Simulation summary

a mean-field microkinetic model on RPBE//rev-vdW-DF2 (worse than guessing on published processes) run on Ir thermal ALD on Ir(211) with a CpIr(CO)2–O3–H2 pulse sequence, doses: 10 Pa for 2 s then 100 Pa for 10 s then 100 Pa for 10 s, with 5 s purges (remark: this model missed its lab check; every site acts as a step edge in the model; the precursor already loosens a ligand as it lands; the model has no sink for the precursor's carbon, so any that stays limits growth; etching; that may be false, as this functional puts deposition too far uphill; etching may be this functional's error) finished: net growth per cycle of iridium at a deposition temperature of 200 °C = -5.8e+06 atoms/nm², net growth per cycle of iridium at a deposition temperature of 300 °C = -5.3e+06 atoms/nm², net growth per cycle of iridium at a deposition temperature of 400 °C = -4.9e+06 atoms/nm²